Simulation summary

| Compound | System | Theory | Remark | C_Q(¹¹⁵In) [MHz] |
|---|---|---|---|---|
| amorphous InGaZnO4 generated with a cooling rate of 270 K/ps | In atom (bonded to 5 O; to 6 O without the defect; 3.96 Å from the defect) at interstitial H (charge -1; as a hydroxyl; nearest metals Zn at 2.4 Å, Ga at 2.4 Å, Ga at 2.8 Å, Ga at 3.4 Å and Ga at 3.6 Å) | HSE06 on r2SCAN geometries | such values missed their lab check, which had only other elements; a learned potential made the glass; metals trap two of the electrons, and in HSE06 such forms are almost never as stable as charge +1; includes a lasting rearrangement of the glass | 210 |